BaSrTi₂O₆ in Pmm2 was studied in SevenNet-l3i5+D3(BJ) (machine-learned potential), where its enthalpy of formation equals -3.21 eV per atom.
Ag3Rh3Co6Al4 in Cm was studied in DFT (LDA) (remark: doubtful: it includes the strain energy of another functional's geometry), where its enthalpy of formation equals -0.15 eV per atom.
ordered NbSe₀.₇₅S₁.₂₅ in P3m1 was studied in PET-MAD-S 1.6 (machine-learned potential) (remark: doubtful: it includes the strain energy of another functional's geometry), where its enthalpy of formation equals -1.11 eV per atom.
Ge₅Si₄C₃ in Pm was studied in MS2 (remark: doubtful: it includes the strain energy of another functional's geometry), where its enthalpy of formation equals 0.43 eV per atom.
NbRh8 in I4/mmm was studied in OFR2, where its enthalpy of formation equals -0.22 eV per atom.
WMo₂Ge₂Si₄ in C2/m was studied in DFT-r2SCAN, where its enthalpy of formation equals -0.26 eV per atom.
Within mBEEF, Mg₅Ir₆Al in Immm (remark: doubtful: it includes the strain energy of another functional's geometry) is found to have an enthalpy of formation of -0.42 eV per atom.
Al₃SbAs₂ in P3̄m1 (P3m1 order with 33% unlike pairs) was studied in TPSS (remark: doubtful: it includes the strain energy of another functional's geometry), where its enthalpy of formation equals -0.15 eV per atom.
Within r2SCAN+D3(BJ), W₃VSe₈ in P6̄m2 (remark: doubtful: it includes the strain energy of another functional's geometry) is found to have an enthalpy of formation of -0.68 eV per atom.
Within PET-OMat-S (machine-learned potential), Ni₂CoSn in F4̄3m is found to have an enthalpy of formation of -0.02 eV per atom.
CuRuBr6 in C2/m was studied in rev-vdW-DF2 (remark: doubtful), where its enthalpy of formation equals -0.49 eV per atom.
tetragonal CaWO₄ was studied in DFT-r2SCAN, where its enthalpy of formation equals -2.87 eV per atom. As measured, it has a formation enthalpy of -1641 kJ/mol (tetragonal).
Within DFT-r2SCAN, IrPtCu₂Al₂ in Fmm2 is found to have an enthalpy of formation of -0.16 eV per atom.
Pb₃LaSe₄ in Cmmm was studied in WC (remark: doubtful: it includes the strain energy of another functional's geometry), where its enthalpy of formation equals -0.92 eV per atom.
Within DFT-r2SCAN, ZrPtNi₃Pd in Cm (Cm order with 42% unlike pairs) is found to have an enthalpy of formation of -0.48 eV per atom.
Within MACE-MPA-0 (machine-learned potential), TaTiV₂Pd₁₂ in I4/mmm is found to have an enthalpy of formation of -0.39 eV per atom.
CsZnBiBr6 in P-31c was studied in PET-MAD-S 1.6 (machine-learned potential), where its enthalpy of formation equals -1.29 eV per atom.
Within DFT-PBEsol, La₂CdSi₂ in C2/m is found to have an enthalpy of formation of -0.59 eV per atom.
Within DFT-PBEsol, MgB₂GeO₆ in R3̄ is found to have an enthalpy of formation of -2.39 eV per atom.
Ru₅Ni₂Si₂Ge₂ in P3m1 was studied in MACE-MPA-0 (machine-learned potential), where its enthalpy of formation equals -0.23 eV per atom.
Within OFR2, TiPt₃Al₅ in Imm2 (remark: doubtful: it includes the strain energy of another functional's geometry) is found to have an enthalpy of formation of -0.87 eV per atom.
Within AM05, GeHf5N8 in F-43m (remark: doubtful: it includes the strain energy of another functional's geometry) is found to have an enthalpy of formation of -1.33 eV per atom.
CoNi₂Al₃ in P3̄m1 was studied in r2SCAN+rVV10, where its enthalpy of formation equals -0.59 eV per atom.
MgZrZn in P4/nmm was studied in DFT (LDA), where its enthalpy of formation equals -0.14 eV per atom.